Mg₃Cd (P6₃/mmc), r2SCAN-optimized geometry; HSE06 + Boltzmann transport with a constant mean free path (remark: the same calculation in r2SCAN missed its lab check); ordinary weak-field Hall coefficient at 295 K (negative if electron-like) (field along a) 1.76 ×10⁻¹⁰ m³/C; ordinary weak-field Hall coefficient at 295 K (negative if electron-like) (field along c) 2.65 ×10⁻¹⁰ m³/C; ordinary weak-field Hall coefficient at 295 K (negative if electron-like) (averaged over directions) 2.06 ×10⁻¹⁰ m³/C
amorphous Si₃N₄ with surface densities of 4.3 NH₂ and 4.3 NH per nm², reaction [C2HN3]H* + RuO4 → [C2HN3]ORuO2(OH)* at a full inhibitor layer of 1,2,4-triazole (bound by triazole + NH2* → C2H2N3* + NH3; 3.4 per nm²), less one molecule per cell,, 10 Pa gas pressure, 1.16 nm² cell; transition-state theory on optB88-vdW//r²SCAN+rVV10 (remark: not checked against measurements; its edge-sharing tetrahedra may be unusually reactive; one patch of a glass that a learned potential made; the slab has a lower form; with estimated vibrations); log10 of the net rate per site in s⁻¹, ignoring competing reactions (150 °C) -5.3; log10 of the net rate per site in s⁻¹, ignoring competing reactions (250 °C) -4.2; log10 of the net rate per site in s⁻¹, ignoring competing reactions (350 °C) -3.5
aqueous conversion of [Hg(C3H3O4)(OH)(H2O)2] (distorted seesaw, singlet, ligand bound by 1 carboxyl O, protonated at carboxyl O) to [Hg(C3H3O4)(OH)] (linear, singlet, ligand bound by 1 carboxyl O, protonated at carboxyl O), balanced by liquid water; ligand, in any protonation state: malonate; r²SCAN-D4/SMD//B3LYP-D4 with no outer waters (remark: not checked against measurements); standard Gibbs energy change at 25 °C -10.2 kJ/mol
freestanding (101)-oriented rutile SnO₂ (P42/mnm) film 6 cation layers thick, NH groups replacing surface oxygen one for one, 1 per 27 Å² on each face; r²SCAN+rVV10 (remark: not checked against measurements); mean bond length of NH bound to 2 cations (at the surface) 2.09 Å; mean Bader charge of NH bound to 2 cations (at the surface) -0.95 e; mean bond length of O bound to 2 cations (at the surface) 2.00 Å; mean Bader charge of O bound to 2 cations (at the surface) -1.23 e; mean bond length of O bound to 3 cations (at the surface) 2.12 Å; mean Bader charge of O bound to 3 cations (at the surface) -1.27 e